## perovskite SrTiO3 with 1 Ba for Sr in 4 formula units, (001) film clamped to the lattice of SrVO3, space group Cmm2, pseudocubic axes a ≤ b
GGA-PBEsol results
remark: not checked against measurements; for one orientation of the dopants; omits the quantum motion that keeps real SrTiO3 non-polar; includes local shifts around the defects
average polar shift of Ti in the a direction: 0.000 Å
polar displacement parallel to b averaged over titanium sites: 0.000 Å
mean polar displacement Δ_Ti along c: 0.175 Å

## Al/F co-substituted anatase TiO2 with 1 Al on the Ti sublattice and 1 F on the O sublattice per 16 f.u., lowest arrangement found, stress-free, space group Pm, the ideal anatase cell's axes a ≤ b
LDA results
remark: not checked against measurements; includes local shifts around the defects
average polar shift of Ti in the a direction: 0.009 Å
polar displacement parallel to b averaged over titanium sites: 0.000 Å
mean polar displacement Δ_Ti along c: 0.022 Å
ionic polarization calculated from formal charges: 3.7 μC cm⁻²

## perovskite CaTiO3 with 1 Ga for Ti and 1 F for O in 8 formula units, lowest arrangement found, stress-free, space group P1, pseudocubic axes a ≤ b ≤ c
LDA results
remark: not checked against measurements; functionals disagree on how polar it is; includes local shifts around the defects
average polar shift of Ti in the a direction: 0.009 Å
polar displacement parallel to b averaged over titanium sites: 0.001 Å
mean polar displacement Δ_Ti along c: 0.028 Å

## rutile TiO2 with 1 Ge for Ti in 8 formula units, (110) film clamped to the lattice of SnO2, space group P1, the ideal rutile cell's axes a ≤ b
GGA-PBEsol results
remark: not checked against measurements; for one orientation of the dopants; undoped rutile TiO2 comes out much too soft; includes local shifts around the defects
average polar shift of Ti in the a direction: 0.043 Å
polar displacement parallel to b averaged over titanium sites: 0.033 Å
mean polar displacement Δ_Ti along c: 0.129 Å

## perovskite-type BaTiO3 in which calcium replaces 7 of the barium atoms in 8 formula units, one quasi-random cell, stress-free, space group Pm, pseudocubic axes a ≤ b ≤ c
r2SCAN+rVV10 results
remark: not checked against measurements; includes local shifts around the defects
average polar shift of Ti in the a direction: 0.000 Å
polar displacement parallel to b averaged over titanium sites: 0.124 Å
mean polar displacement Δ_Ti along c: 0.105 Å

## BaTiO3 (perovskite), (001) film clamped to the lattice of SrVO3, space group P4mm, pseudocubic axes a ≤ b
r2SCAN+rVV10 results
remark: not checked against measurements
average polar shift of Ti in the a direction: 0.000 Å
polar displacement parallel to b averaged over titanium sites: 0.000 Å
mean polar displacement Δ_Ti along c: 0.318 Å

## rutile TiO2 with 1 Ti replaced by Hf in a supercell of 8 formula units, (101) film clamped to the lattice of MoO2, space group P1, the ideal rutile cell's axes
GGA-PBEsol results
remark: not checked against measurements; for one orientation of the dopants; undoped rutile TiO2 comes out much too soft; includes local shifts around the defects
average polar shift of Ti in the a direction: 0.027 Å
polar displacement parallel to b averaged over titanium sites: 0.031 Å
mean polar displacement Δ_Ti along c: 0.006 Å

## perovskite CaTiO3 with 1 Ti for Ca and 1 Ca vacancy in 8 formula units, lowest arrangement found, stress-free, space group Pmm2, pseudocubic axes a ≤ b ≤ c
LDA results
remark: not checked against measurements; includes local shifts around the defects
average polar shift of Ti in the a direction: 0.000 Å
polar displacement parallel to b averaged over titanium sites: 0.000 Å
mean polar displacement Δ_Ti along c: 0.222 Å

## rutile TiO2 with 2 Sc_Ti and 1 V_O per 8-f.u. cell, lowest arrangement found, (110) film at -2% biaxial strain, space group Imm2, the ideal rutile cell's axes a ≤ b
LDA results
remark: not checked against measurements; for one orientation of the dopants; undoped rutile TiO2 comes out much too soft; includes local shifts around the defects
average polar shift of Ti in the a direction: 0.069 Å
polar displacement parallel to b averaged over titanium sites: 0.069 Å
mean polar displacement Δ_Ti along c: 0.000 Å
ionic polarization calculated from formal charges: 9.8 μC cm⁻²

## perovskite SrTiO3, (001) film at +0.5% biaxial strain, space group Ima2, pseudocubic axes a ≤ b
r2SCAN+rVV10 results
remark: not checked against measurements; its symmetry isn't settled; omits the quantum motion that keeps real SrTiO3 non-polar
average polar shift of Ti in the a direction: 0.061 Å
polar displacement parallel to b averaged over titanium sites: 0.061 Å
mean polar displacement Δ_Ti along c: 0.000 Å

## anatase-phase TiO2 with 1 Be substituted for Ti and 1 O atom removed in a cell of 16 formula units, lowest arrangement found, stress-free, space group P1, the ideal anatase cell's axes a ≤ b
r2SCAN+rVV10 results
remark: not checked against measurements; includes local shifts around the defects
average polar shift of Ti in the a direction: 0.007 Å
polar displacement parallel to b averaged over titanium sites: 0.040 Å
mean polar displacement Δ_Ti along c: 0.030 Å

## a (001) superlattice of rutile TiO2 and GeO2, 3 and 3 cation planes in turn, stress-free, space group Amm2, the ideal rutile cell's axes a ≤ b
r2SCAN+rVV10 results
remark: not checked against measurements; undoped rutile TiO2 comes out much too soft
average polar shift of Ti in the a direction: 0.072 Å
polar displacement parallel to b averaged over titanium sites: 0.072 Å
mean polar displacement Δ_Ti along c: 0.000 Å

## rutile TiO2 with 1 Ti replaced by Be and 2 by Ta in a supercell of 8 formula units, lowest arrangement found, stress-free, space group Cm, the ideal rutile cell's axes a ≤ b
r2SCAN+rVV10 results
remark: not checked against measurements; the rutile cell is partly reconstructed; undoped rutile TiO2 comes out much too soft; includes local shifts around the defects
average polar shift of Ti in the a direction: 0.029 Å
polar displacement parallel to b averaged over titanium sites: 0.013 Å
mean polar displacement Δ_Ti along c: 0.000 Å

## rutile TiO2, (110) film strained 50% of the way to the lattice of IrO2, space group Cmm2, the ideal rutile cell's axes a ≤ b
GGA-PBEsol results
remark: not checked against measurements; undoped rutile TiO2 comes out much too soft
average polar shift of Ti in the a direction: 0.000 Å
polar displacement parallel to b averaged over titanium sites: 0.000 Å
mean polar displacement Δ_Ti along c: 0.143 Å

## anatase-phase TiO2 with 1 Zn substituted for Ti and 2 H inserted interstitially in a cell of 8 formula units, lowest arrangement found, stress-free, space group P1, the ideal anatase cell's axes a ≤ b
GGA-PBEsol results
remark: not checked against measurements; includes local shifts around the defects
average polar shift of Ti in the a direction: 0.027 Å
polar displacement parallel to b averaged over titanium sites: 0.009 Å
mean polar displacement Δ_Ti along c: 0.001 Å
ionic polarization calculated from formal charges: 2.7 μC cm⁻²

## anatase-phase TiO2 with 2 In substituted for Ti and 1 O atom removed in a cell of 16 formula units, lowest arrangement found, stress-free, space group Pm, the ideal anatase cell's axes a ≤ b
r2SCAN+rVV10 results
remark: not checked against measurements; includes local shifts around the defects
average polar shift of Ti in the a direction: 0.014 Å
polar displacement parallel to b averaged over titanium sites: 0.000 Å
mean polar displacement Δ_Ti along c: 0.025 Å
ionic polarization calculated from formal charges: 4.2 μC cm⁻²